MgHfPtPd (space group F-43m), (110) surface, 11.4 Å film by PBEsol -> calculated energy gap 0.00 eV
Sc2Rh4Pt2B (space group I4/mmm), neutral Pt-on-Rh antisite, 36-atom cell by PBEsol -> near-Fermi-level density of states (DOS, window half-width ≈ 0.4 eV) 0.608 states/eV per atom
La2Zn3GaGe4 (space group P-4m2) by rMS-RPBEl -> near-Fermi-level density of states (DOS, window half-width ≈ 0.4 eV) 0.340 states/eV per atom
CaMg2Cu2 (space group C2/m) by r²SCAN+D3(BJ) -> mean atomic volume 20.7 Å³/atom
VO2 (space group I4/m) by SOGGA -> near-Fermi-level density of states (DOS, window half-width ≈ 0.4 eV) 0.487 states/eV per atom, spin polarisation of the electronic states near the Fermi level 89.93 %, max. atomic spin moment m_s 1.023 μB
V4C3 (space group Cmmm), neutral H interstitial, 28-atom cell by r2SCAN -> largest displacement magnitude among host-lattice atoms 0.024 Å
Mg2HfO4 (space group C2/m), (110) surface, 12.6 Å film by HSE06 -> specific surface energy 1.47 J m⁻²
CaLaRh2 (space group P4/mmm), neutral lanthanum-on-calcium antisite defect (La_Ca), 32-atom cell, from the pure elements by PET-OMAD-S (machine-learned potential) -> ΔE_f -0.93 eV
Cu9Al2In (space group Immm) by PET-OMat-S (machine-learned potential) -> E_form -0.10 eV per atom
Rb2TeO2F4 (space group I4/m), barium substitutional on rubidium (Ba_Rb), 1 in 8 by rev-vdW-DF2 (remark: doubtful: it includes the strain energy of another functional's geometry) -> ΔE_sub -2.56 eV
Ca6SeTe5(010) surface (space group C2/m), 19.8 Å film by HISS -> CBM depth below vacuum 2.65 eV
Ru2PtCuAl2 (space group P4/mmm) by PET-MAD-S 1.6 (machine-learned potential) -> VRH shear modulus G 77.85 GPa, E_VRH 206.4 GPa, stiffness matrix element C11 243.7 GPa, stiffness matrix element C12 189.8 GPa, stiffness matrix element C13 156.7 GPa, stiffness matrix element C33 283.9 GPa
BaSb2O4 (space group C2/m) by rev-vdW-DF2 -> D_calc 5.127 g/cm3, mean NN distance 2.078 Å, a-axis length 19.90 Å, b-axis length 4.275 Å, cell parameter along the c axis 6.895 Å, β angle of the conventional unit cell 100.8 degrees
chalcopyrite magnesium silicon arsenide (space group I-42d), gold substitutional on silicon (Au_Si), 6.25% Au by r2SCAN -> a-axis length 5.951 Å, cell parameter along the c axis 10.61 Å, average of the 4 shortest interatomic distances from the doping site 2.507 Å, volumetric strain based on volume per atom 0.431 %
RuCoGaSi (space group F-43m), neutral ruthenium-on-cobalt antisite defect (Ru_Co), 32-atom cell by LDA -> near-Fermi-level density of states (DOS, window half-width ≈ 0.4 eV) 0.371 states/eV per atom
Ca2Pt4GaSi3 (space group P-4m2), neutral platinum-on-silicon antisite defect (Pt_Si) (5-fold site), 40-atom cell by HSE06 -> near-Fermi-level density of states (DOS, window half-width ≈ 0.4 eV) 0.390 states/eV per atom
TaW3 (space group P4/mmm), zirconium substitutional on tantalum (Zr_Ta), 1 in 8 by r2SCAN -> a-axis length 4.526 Å, cell parameter along the c axis 3.200 Å, average of the 8 shortest interatomic distances from the doping site 2.796 Å, volumetric strain based on volume per atom 0.485 %
Pd3Cu7 (space group C2/m), (100) surface, 19.3 Å film by r²SCAN+SOC -> work function φ 4.38 eV
strontium nitride fluoride, film, in (001) orientation,, about 13 Å thick, with H for the outermost F by r2SCAN -> calculated energy gap 1.47 eV
AgCu4 (space group I4/mmm) by HSE06 -> near-Fermi-level density of states (DOS, window half-width ≈ 0.2 eV) 0.230 states/eV per atom
Ba2SiSSe3 (space group P2_1/m), neutral vacancy on the barium sublattice (V_Ba) (11-fold site), 28-atom cell by r²SCAN+SOC -> calculated widest DOS gap near the Fermi level E_F 2.932 eV, calculated energy gap between occupied and unoccupied states 0.000 eV
Sc4InBiN2(11-20) surface (space group P-6m2), 8.2 Å film by r2SCAN -> near-Fermi-level density of states (DOS, window half-width ≈ 0.2 eV) 0.617 states/eV per atom
SrAu2SiSe4 (space group I222) by PET-OMAD-S (machine-learned potential) (remark: doubtful: it relaxed to a cell whose proportions differ from the given one's by over 8%; without LO-TO splitting) -> highest phonon wavenumber at q = 0 (without LO–TO splitting) 399 cm⁻¹
K2Zn2ScInCl12 (space group C2) by r2SCAN (remark: doubtful) -> direction-averaged hole mass m_h (harmonic mean) 4.752 m_0
YNiGe (space group Pnma), neutral interstitial boron atom (B_i), 24-atom cell by r2SCAN -> near-Fermi-level density of states (DOS, window half-width ≈ 0.4 eV) 0.465 states/eV per atom
Y6As5S (space group C2/m) by r2SCAN -> a-axis length 7.076 Å, b-axis length 12.26 Å, cell parameter along the c axis 7.076 Å
LaCuS2 (space group Pnma) by r²SCAN+SOC -> calculated lowest direct band-gap energy E_dir 2.028 eV
MgRh2PdB (space group P2/m), copper substitutional on palladium (Cu_Pd), 1 in 6 by PBEsol -> near-Fermi-level density of states (DOS, window half-width ≈ 0.4 eV) 0.716 states/eV per atom
NbW(010) surface (space group Cmmm), 9.1 Å film by r²SCAN+rVV10 -> work function φ 4.78 eV
HfZrSbAs (space group P-6m2), neutral As vacancy, 32-atom cell by HSE12 -> near-Fermi-level density of states (DOS, window half-width ≈ 0.4 eV) 0.363 states/eV per atom
ScHf2Zr4Ti (space group P4/mmm), neutral titanium-on-scandium antisite defect (Ti_Sc), 32-atom cell, from the pure elements by r2SCAN -> ΔE_f 0.10 eV
V5Pd (space group C2/m), Pt substituting for Pd, 1 in 4 by HSEsol -> near-Fermi-level density of states (DOS, window half-width ≈ 0.4 eV) 0.622 states/eV per atom